With r2SCAN+rVV10, we obtain for initially bare Si(100), with buckled dimers (p(2×2)), after adsorbing 6.8 S per nm² (1.18 nm² cell) (remark: a rebuilt layer, which a real surface needn't reach; from a provisional projection) a back-bond strength as mean ICOHP before modification, Si–Si bonds that stay intact at surface Si bonding to 2 added S of -5.55 eV and a mean ICOHP of the intact Si–Si back bonds after modification, for surface Si bonded to 2 added S of -5.27 eV.